Calculated properties

At the rev-vdW-DF2 level, an ordered monolayer of the amine C18H39N (R-NH2 → RNH2*, R = octadecyl) on clean ZrN(100) (coverage 4.77 molecules nm⁻², 1 per surface cell) (remark: this kind of calculation missed its lab check) shows a monolayer thickness (from the uncoated surface's top atom to the molecules', not counting H) of 22.6 Å.
At the DFT-HSE06 level, In substituting for Al near the a-Al2O3/a-InGaZnO4 interface (at a depth of 2.0 Å in amorphous Al2O3 from interface 2, 4-fold coordinated by O) (remark: one site in one model) shows a net spin moment (charge state 0) of 0.00 μB, a length of the In atom's shortest bond, to O (charge state 0) of 1.975 Å and an intrinsic atomic orbital (IAO) charge of the In atom (charge state 0) of 1.29 e.
According to DD-PBE0 on HSE06 geometries, the point defect Be_i in diamond cubic silicon (charge +1, spin 1/2, about D3d symmetry, nucleus: Si with 4 Si at 2.35 to 2.36 Å, 3.56 Å from the atom with the most spin, mean of 2 alike) has a net spin on the atom (in its Voronoi cell) of 0.012 electrons.
According to r2SCAN+rVV10, BCl3 on β-Si3N4(0001) (6.0 Cl/nm², 6.0 NH/nm²) (associative (non-dissociative) adsorption at 0.67 nm⁻²) has a deformation energy of the surface of 0.00 eV, a deformation energy of the adsorbate of 0.00 eV, an interaction energy of the deformed adsorbate and surface of -0.28 eV, a nonlocal dispersion term of the adsorption energy of -0.21 eV, a zero-point energy change on adsorption of 0.01 eV and a highest harmonic wavenumber of the adsorbate of 947 cm-1.
According to ωB97M-V/C-PCM//B3LYP-D4, the aqueous cleavage of the Si-C bond of Si(OH)F2-CH3 (a cluster model of a low-k organosilicate) by NH2O⁻ (3 further explicit waters, etchant at 1 mol/L, associative path) (remark: this method missed its lab check) has a Gibbs energy of the reactant complex relative to the separated reactants (25 °C) of -38.6 kJ/mol, a Gibbs energy of the first transition state relative to the separated reactants (2 Si-O bonds form and H transfer, 25 °C) of 66.6 kJ/mol, a Gibbs energy of the intermediate relative to the separated reactants (adduct, 25 °C) of 16.3 kJ/mol, a Gibbs energy of the second transition state relative to the separated reactants (Si-C breaks and H transfer, 25 °C) of 82.4 kJ/mol and a Gibbs energy of the product complex relative to the separated reactants (25 °C) of -135.0 kJ/mol.
At the HSE06 ΔSCF on r2SCAN+rVV10 geometries level, a Zr atom (in a molecule with no bond to the surface; bonded to 4 N) of intact adsorbed Zr(NMe2)4 on α-cristobalite SiO2(101) surface with 2.4 OSi(CH3)3 and 2.4 OH groups per nm² (adsorption density 0.61 nm⁻²) (remark: not checked against measurements; one of several forms of this termination; less sure for a transition metal in a compound) shows a core-level Zr 3d5/2 binding-energy shift (relative to Zr bonded to 4 N in gaseous Zr(NMe2)4) of -0.64 eV.
According to ωB97M-V/SMD//B3LYP-D4, the aqueous oxidation of the Si-Si bond of Si(OH)3-SiH2BH3⁻ (a cluster model of boron-doped silicon) by peracetic acid (with 3 extra water molecules treated explicitly, 1 mol L⁻¹ etchant, oxidation via a multistep mechanism) (remark: this method missed its lab check) has a Gibbs energy of the reactant complex relative to the separated reactants (25 °C) of 14.2 kJ/mol, a Gibbs energy of the first transition state relative to the separated reactants (Si-O forms, 25 °C) of 89.6 kJ/mol, a Gibbs energy of the first intermediate relative to the separated reactants (adduct, 25 °C) of 85.5 kJ/mol, a Gibbs energy of the second intermediate relative to the separated reactants (adduct, 25 °C) of 58.8 kJ/mol, a Gibbs energy of the third transition state relative to the separated reactants (Si-O forms, Si-Si breaks, O-O breaks and 2 H transfers, 25 °C) of 81.6 kJ/mol and a Gibbs energy of the product complex relative to the separated reactants (25 °C) of -543.1 kJ/mol.
At the harmonic transition-state theory on r2SCAN+rVV10//rev-vdW-DF2 level, the reaction TiCpCl3* + SiI3* → TiCpCl2* + SiClI3* on Si-terminated C49-TiSi2(021) (axes a < c < b) (remark: the same calculation in rev-vdW-DF2 missed its lab check on barriers; the surface itself rearranges; only an estimate, as no saddle converged; further bonds break past the saddle) shows a log10 of the backward rate constant in s⁻¹ (300 °C, per site at unit coverages) of 5.6.
According to r2SCAN+rVV10, a Cr monomer on bare NiAl(110) has a distance to the nearest Ni atom (at its lowest site) of 2.52 Å, a height above the clean surface's outermost atom (at its lowest site) of 1.87 Å, a Bader charge (at its lowest site) of 0.43 e and a magnitude of its Hirshfeld spin moment (at its lowest site) of 4.43 μB.
At the ωB97M-V//ωB97X-D3(BJ) level, the gas-phase oxygen transfer IrCp + N2O → IrOCp + N2 (remark: this method missed its lab check on transition metals' reaction enthalpies; strong spin-orbit coupling is left out) shows a reaction enthalpy at 298 K of -475.3 kJ/mol, a Gibbs energy of reaction at 100 °C and 1 bar of -460.5 kJ/mol, a Gibbs energy of reaction at 200 °C and 1 bar of -456.7 kJ/mol, a Gibbs energy of reaction at 300 °C and 1 bar of -453.0 kJ/mol and a Gibbs energy of reaction at 400 °C and 1 bar of -449.2 kJ/mol.
At the ωB97M-V/SMD//B3LYP-D4 level, the aqueous cleavage of the Si-N bond of SiF2-NH in the ring SiF2NH(SiH2NH)3 (a cluster model of silicon nitride) by water (helped by H3PO4) (3 further explicit waters, etchant at 1 mol/L, associative path) (remark: this method missed its lab check) shows a Gibbs energy of the reactant complex relative to the separated reactants (25 °C) of 29.6 kJ/mol, a Gibbs energy of the first transition state relative to the separated reactants (Si-O forms, 25 °C) of 32.5 kJ/mol, a Gibbs energy of the first intermediate relative to the separated reactants (adduct, 25 °C) of 19.4 kJ/mol, a Gibbs energy of the second transition state relative to the separated reactants (H transfer, 25 °C) of 29.3 kJ/mol, a Gibbs energy of the second intermediate relative to the separated reactants (adduct, 25 °C) of 11.0 kJ/mol and a Gibbs energy of the third transition state relative to the separated reactants (Si-O forms, 25 °C) of 37.7 kJ/mol.
At the PBEsol on r2SCAN geometries level, Fe migration by the vacancy mechanism in RuSi [Pm-3m] (on Ru's site, paired with a vacancy of Ru) (remark: not checked against measurements) shows a solute-vacancy binding energy (positive if they attract) of 0.13 eV.
At the PBEsol on HSE06 geometries level, the point defect Os_Al in wurtzite aluminum nitride (charge -2, spin 3/2, about C3v symmetry, nucleus: Al with 4 N at 1.83 to 1.91 Å, 3.36 Å from the atom with the most spin, mean of 3 alike) (remark: the isotropic part lacks core polarization) shows an isotropic ²⁷Al hyperfine coupling a of 6.41 MHz and an axial ²⁷Al hyperfine coupling b (A∥ = a + 2b) of 0.50 MHz.
According to DFT-r2SCAN, Ru on the Al site at the coincidence interface between NiAl(110) and O-terminated α-quartz SiO2(0001) (areal solute density 1/1.74 nm⁻², commensurate 15:8 surface cells, θ = 30°, ε(SiO2) = 2.9%, 0.8%) (remark: this method missed its lab check; an idealized interface, with no sites tried inside the SiO2; the partner has distorted; the conductor would break within itself first; the fracture surfaces are metastable; the bare oxygen-rich face may have a lower form) has a Rice-Wang change in the work of separation per solute atom (negative if embrittling) (solute on the NiAl fracture surface) of -1.04 eV and a change in the work of separation per area (solute on the NiAl fracture surface) of -0.10 J/m².
At the PBEsol + harmonic transition-state theory on rescaled r2SCAN geometries and vibrations level, C diffusing interstitially in hexagonal ZrB2 (zirconium diboride) [#191] (in-plane (001) diffusion, fastest direction, C kicking B out of its site) (remark: not checked against measurements; most of the impurity would be trapped at vacancies, so a measured diffusivity would be lower) shows a log10 of the diffusivity in m²/s (100 °C) of -22.1, a log10 of the diffusivity in m²/s (400 °C) of -15.0, a log10 of the diffusivity in m²/s (800 °C) of -11.6, an activation energy of diffusion (Arrhenius slope at 400 °C) of 1.20 eV and a log10 of the diffusion prefactor D0 in m²/s (400 °C) of -6.0.
At the DFT (LDA) level, a periodic (101) heterostructure of rutile-structured TiO2 and GeO2 (period of 3 + 1 cation planes, relaxed to zero stress) (remark: not checked against measurements) shows an energy relative to 0.75 rutile TiO2 + 0.25 rutile GeO2 of 55.0 meV per formula unit.